Computed values

Crystal, Symmetry, Theory, Remark, Result
Ni3Rb2F8, "C2/m, #12", HSE06, -, highest Ni on-site moment magnitude within atom-centered spheres 1.76 μ_B
InAuAg2, "I-4m2, #119", r2SCAN, -, ΔEf -0.1 eV atom⁻¹
Al4RhMg2Ge2, "I4/mmm, #139", r2SCAN, -, magnitude of CQ(Ge) 18.7 MHz; maximum germanium nuclear quadrupole resonance (NQR) frequency 3.12 MHz
NbLi2F6, "P-31m, #162", HSE06, -, calculated minimum direct band gap 2.34 eV
Cu3BiSe4, "Pmn21, #31", r2SCAN, -, Fermi-level DOS projected onto Bi 6s orbitals (per eV per Bi atom) 0.26; Fermi-level DOS projected onto Bi 6p orbitals (per eV per Bi atom) 0.12; Fermi-level DOS projected onto Cu 3d orbitals (per eV per Cu atom) 0.59; Fermi-level DOS projected onto Se 4p orbitals (per eV per Se atom) 0.94
Ga2Rh5Ca2Ge, "P4/mbm, #127", r2SCAN, -, Fermi-level DOS projected onto Ca 3d orbitals (per eV per Ca atom) 0.11; Fermi-level DOS projected onto Rh 4d orbitals (per eV per Rh atom) 0.29; Fermi-level DOS projected onto Ga 4s orbitals (per eV per Ga atom) 0.008; Fermi-level DOS projected onto Ga 4p orbitals (per eV per Ga atom) 0.14; Fermi-level DOS projected onto Ge 4s orbitals (per eV per Ge atom) 0.005; Fermi-level DOS projected onto Ge 4p orbitals (per eV per Ge atom) 0.19
Mg3In2Al, Cmmm, r2SCAN, -, B0 51 GPa
C4H6Cl2CuN2O2, Pc, HSE06, -, highest Cu on-site moment magnitude within atom-centered spheres 0.69 μ_B
InPd5, "Cmmm, #65", r2SCAN, "metallic, and in good metals electrons carry most of the heat", B/G ratio 3.55; speed of sound (longitudinal) 4.50 km s⁻¹; vt 2.04 km s⁻¹; vm 2.30 km s⁻¹; Debye temperature 274 K; κ_min 0.76 W/m-K
InY2Ge2, "Cmmm, #65", r2SCAN, -, Im ε_inter at ħω = 3 eV 16; Im ε_inter at ħω = 5 eV 7.5
Ca2I3Cl, "C2/m, #12", r²SCAN+rVV10, -, ⟨V_Bader⟩(Ca) 14.2 Å3; ⟨V_Bader⟩(I) 52.1 Å3; ⟨V_Bader⟩(Cl) 37.1 Å3
Y2CoCu3Ga4, P-4m2, r2SCAN, -, d(log moment)/d(log volume) 0.87; bulk modulus B 104 GPa
NiRuIr4, Pmmm, HSE06, -, calculated energy band gap 0.0 eV
GaPd2Hf2Sb, "I-42d, #122", r²SCAN shifted to the HSE06 gap, -, RI (long-wavelength limit) 4.22; electronic dielectric constant 17.8; refractive index at 589 nm 4.82; long-wavelength birefringence 0.016; birefringence at 589 nm 0.253; direct absorption onset at α = 1 μm⁻¹ 1.10 eV
Zn4VZr, "F-43m, #216", r2SCAN, -, B0 116 GPa
ZnSr2Si, "Amm2, #38", r2SCAN, -, total magnetic moment per atom 0.1 μB per atom
HfTiRh2Sb2, Pm, r2SCAN, -, electron effective mass 0.85 m0
LaSrGe3, "Cmcm, #63", r2SCAN, -, position of the reflectivity dip 540 nm; dip reflectivity R_dip 39 %
PdNb5Ta4, "P4/mmm, #123", r2SCAN, -, density of states at the Fermi level 1.07 per eV per atom
Au2SrTe2, "P-3m1, #164", r²SCAN+rVV10, -, Im ε_inter at ħω = 3 eV 11; Im ε_inter at ħω = 5 eV 7.2
Cr4CoMgO8, "I-4m2, #119", r²SCAN+U, -, highest spin moment in any atom-centred sphere 2.49 μ_B
Zn4PdMg5, "P4/mmm, #123", r2SCAN, -, product of resistivity and electron mean free path along the least favourable axis 12.4 ×10⁻¹⁶ Ω m²
RuNiLa2B2N2, "P-4m2, #115", r2SCAN, -, ruthenium 4d occupation number per atom 7.3; DOS-weighted average of E − EF over occupied Ru 4d states -2.53 eV; boron 2p occupation number per atom 2.1; DOS-weighted average of E − EF over occupied B 2p states -4.19 eV; nitrogen 2p occupation number per atom 3.9; DOS-weighted average of E − EF over occupied N 2p states -3.83 eV
Y4Se3, "R-3m, #166", r²SCAN+rVV10, -, product of resistivity and electron mean free path along the least favourable axis 53.6 ×10⁻¹⁶ Ω m²